Compound	Space group	Case	Method	Remark	Result
zinc technetium oxide (ZnTcO$_{3}$)	No. 29	temperature: 300	r2SCAN	without scattering by spins	maximum directional lattice thermal conductivity at 300 K from the Boltzmann transport equation with r2SCAN 3.82 W/m-K; average lattice thermal conductivity κ$_{L}$ at 300 K without isotope scattering (Boltzmann transport equation, r2SCAN) 3.67 W/m-K; lattice thermal conductivity along the a axis at 300 K from the Boltzmann transport equation with r2SCAN 3.53 W/m-K; component of the lattice thermal conductivity tensor along b at 300 K (DFT-r2SCAN, BTE) 3.54 W/m-K; r2SCAN BTE lattice thermal conductivity along c at 300 K 3.82 W/m-K
CoMnSe2	I-42d	temperature: 300	r2SCAN	without scattering by spins	maximum directional lattice thermal conductivity at 300 K from the Boltzmann transport equation with r2SCAN 12.78 W/m-K; average lattice thermal conductivity κ$_{L}$ at 300 K without isotope scattering (Boltzmann transport equation, r2SCAN) 12.57 W/m-K; lattice thermal conductivity along the a axis at 300 K from the Boltzmann transport equation with r2SCAN 12.11 W/m-K; component of the lattice thermal conductivity tensor along b at 300 K (DFT-r2SCAN, BTE) 12.11 W/m-K; r2SCAN BTE lattice thermal conductivity along c at 300 K 12.78 W/m-K
Sn$_{3}$TeSe$_{2}$	No. 62	temperature: 300	r2SCAN+rVV10	-	maximum directional lattice thermal conductivity at 300 K from the Boltzmann transport equation with r2SCAN 1.92 W/m-K; average lattice thermal conductivity κ$_{L}$ at 300 K without isotope scattering (Boltzmann transport equation, r2SCAN) 1.11 W/m-K; four-phonon scattering rate of heat-carrying phonons normalized to their total rate at 300 K (Boltzmann equation, r2SCAN functional) 15.1 %; r2SCAN BTE mean free path Λ$_{50}$ at 50% thermal conductivity accumulation at 300 K 13.5 nm; lattice thermal conductivity along the a axis at 300 K from the Boltzmann transport equation with r2SCAN 0.60 W/m-K; component of the lattice thermal conductivity tensor along b at 300 K (DFT-r2SCAN, BTE) 1.92 W/m-K
spinel MgRh$_{2}$O$_{4}$	-	temperature: 300	r2SCAN	-	maximum directional lattice thermal conductivity at 300 K from the Boltzmann transport equation with r2SCAN 55.40 W/m-K; average lattice thermal conductivity κ$_{L}$ at 300 K without isotope scattering (Boltzmann transport equation, r2SCAN) 56.21 W/m-K; four-phonon scattering rate of heat-carrying phonons normalized to their total rate at 300 K (Boltzmann equation, r2SCAN functional) 2.6 %; r2SCAN BTE mean free path Λ$_{50}$ at 50% thermal conductivity accumulation at 300 K 208.6 nm; lattice thermal conductivity along the a axis at 300 K from the Boltzmann transport equation with r2SCAN 55.40 W/m-K; component of the lattice thermal conductivity tensor along b at 300 K (DFT-r2SCAN, BTE) 55.40 W/m-K